First-principles data

Crystal & Symmetry & Case & Method & Remark & Result \\
\hline
a-HfO2 with an OH site density of 6.7 sites/nm² & - & dichlorobis(cyclopentadienyl)hafnium adsorbed on a full inhibitor layer of (dimethylamino)trimethylsilane (bound by SiMe3(NMe2) + H* → SiC3H9* + C2H7N; 2.5 per nm²), less one molecule per cell,, 1.19 nm² supercell & HSE06-D3(BJ)//r²SCAN+rVV10 & not checked against measurements; one patch of a glass that a learned potential made & molecular adsorption energy (negative if bound) -1.33 eV \\
the intermediate in the aqueous cleavage of the Si-N bond of Si(CH3)2(NH2)-NHSiH3 (a cluster model of SiCN) by OH⁻ & - & 3 further explicit waters, etchant at 1 mol/L, associative path; at this point: adduct & ωB97M-V/SMD//B3LYP-D4 & - & Si-N Wiberg bond order (bond to the leaving group) 0.74; intrinsic atomic orbital charge on the central Si 1.57 e; intrinsic atomic orbital charge on the leaving N -1.16 e; Si-O Wiberg bond order (new bond) 0.35 \\
Al3Sc & Pm-3m & antisite disorder, long-range order parameter 0.74, where 1 is ordered and 0 random & LDA on PBEsol geometries & - & density of states at the Fermi level 0.48 states/(eV atom); energy above the perfect crystal 0.140 eV/atom \\
Hf0.75Zr0.25O2 in the antipolar orthorhombic Pbca structure with a non-compensated O vacancy content of 4.69% (per O site) & - & zero pressure, one Hf24Zr8O61 SQS & r²SCAN+rVV10 & - & effective coordination number of Hf 6.7; mean bond length of Hf 2.132 Å; effective coordination number of Zr 5.9; mean bond length of Zr 2.140 Å; effective coordination number of O 3.4; mean bond length of O 2.132 Å \\
α-quartz silica & P3221 & defect pair of F incorporated on the O sublattice and a F interstitial defect, charge -1, spin 1/2, about C1 symmetry, nucleus: Si with 3 O at 1.63 to 1.65 Å, with the most spin & PBEsol on HSE06 geometries & this charge is never the stable one; the isotropic part lacks core polarization & isotropic ²⁹Si hyperfine coupling a -1197 MHz; axial ²⁹Si hyperfine coupling b (A∥ = a + 2b) -49.1 MHz \\
the Al adatom on Al-terminated A15 Mo3Al(210) & - & ideal cut, lowest-energy termination & RPBE & not checked against measurements; may include the magnetism of the slab's underside; this ideal face wouldn't be stable in equilibrium & effective formation energy (against the bulk, stoichiometric crystal at 300 °C) -0.96 eV \\
B4C (boron carbide) & Cm & P interstitial defect & G0W0 from r²SCAN + r²SCAN relaxation energies & a lower state may be missing; a charge may not be stable; the host's gap may be too narrow; not converged with the cell's size; not checked against measurements & transition level above valence band (-1/-3) 3.65 eV \\
Pd adatom on free-standing 1H-MoSe2 monolayer with a MoSe_3 vacancy cut from the upper face, one Mo removed with three of its Se neighbours & - & - & r²SCAN+rVV10 & this method missed its lab check & binding energy (at its deepest site, against the free atom, positive if bound) 5.01 eV; energy relative to the free atom (at the transition state for passing through) -4.44 eV; energy relative to bulk Pd (at its deepest site) -0.57 eV; energy relative to bulk Pd (at the transition state for passing through) 0.00 eV; energy relative to an adatom on the pristine sheet (at its deepest site) -2.52 eV; energy relative to an adatom on the pristine sheet (at the transition state for passing through) -1.95 eV \\
two-atom system of uncharged Mg and Si in free space & - & lowest-energy electronic solution found, vs. two non-interacting atoms & scalar-relativistic PBE0 & not checked against measurements & interaction energy (0.35 Å apart) 1109.7 eV; interaction energy (0.4 Å apart) 810.3 eV; interaction energy (0.45 Å apart) 618.5 eV; interaction energy (0.5 Å apart) 490.0 eV; interaction energy (0.6 Å apart) 288.0 eV; interaction energy (0.7 Å apart) 168.9 eV \\
the gas-phase ligand exchange TaBr5 + SiCl4 → TaBr4Cl + SiBrCl3 & - & - & ωB97M-V//ωB97X-D3(BJ) & not checked against measurements & activation enthalpy at 298 K (from separated reactants, singlet path) 90.4 kJ/mol \\
V_O near the m-HfO2(001)/a-SiO2 interface & - & in monoclinic HfO2, 1.7 Å from interface 2, at a 3-Hf coordinated site & HSE06 hybrid DFT & one site in one model; this method missed its lab check & isotropic Hf-177 hyperfine coupling of the atom with the most spin (charge state -1) 9.6 MHz \\
the gas-phase reaction [InH2(OMe)]2 → 2 InH2(OMe) & - & - & ωB97M-V//PBE0-D3(BJ) & not checked against measurements & dissociation enthalpy at 298 K 207.8 kJ/mol; Gibbs energy of reaction at 298 K and 1 bar 153 kJ/mol; Gibbs energy of reaction at 500 K and 1 bar 114 kJ/mol; Gibbs energy of reaction at 700 K and 1 bar 76 kJ/mol \\
reaction intermediate along the gas-phase insertion pathway from HfF4 and SiH2 to Hf(SiH2F)F3 & - & singlet state, old and new bonds both present & ωB97M-V//ωB97X-D3(BJ) & not checked against measurements & enthalpy at 298 K relative to the separated reactants -115.2 kJ/mol \\
rutile (001) TiO2/HfO2 SL & - & 2/2 periodicity in cation planes, lattice fixed at its zero-stress parameters, space group I-4, directions as in ideal rutile with a ≤ b, single domain at T = 0 K & r²SCAN+rVV10 with PBEsol's Born charges and ε∞ & this method missed its lab check; functionals give different space groups; undoped rutile TiO2 comes out much too soft & mean static permittivity 101; static permittivity normal to the layers 53.9; static permittivity along a 124; static permittivity along b 124; static permittivity along c 53.9 \\
wurtzite-type Al0.83Sc0.17N with lutetium substituted on 2.08% of the cation sites & - & zero pressure, one Al39Sc8LuN48 SQS & r²SCAN+rVV10 & - & mean Bader charge of Al 2.50 e; mean Bader charge of Lu 1.91 e; mean Bader charge of Sc 1.88 e; mean Bader charge of N -2.38 e \\
the aqueous cleavage of the P-O bond of PO(OH)2-OSi(OH)3 (a cluster model of phosphosilicate glass) by water (helped by H3PO4) & - & 3 further explicit waters, etchant at 1 mol/L, associative path & r²SCAN-D4/SMD//B3LYP-D4 & this method missed its lab check & Gibbs energy of the reactant complex relative to the separated reactants (25 °C) -20.2 kJ/mol; Gibbs energy of the first transition state relative to the separated reactants (P-O forms and 2 H transfers, 25 °C) 84.1 kJ/mol; Gibbs energy of the intermediate relative to the separated reactants (adduct, 25 °C) 73.1 kJ/mol; Gibbs energy of the second transition state relative to the separated reactants (P-O breaks and 2 H transfers, 25 °C) 83.2 kJ/mol; Gibbs energy of the product complex relative to the separated reactants (25 °C) -24.2 kJ/mol \\